When WC-type ZrTe is calculated with r2SCAN, the resistivity times mean free path along worst axis is 175 ×10⁻¹⁶ Ω m².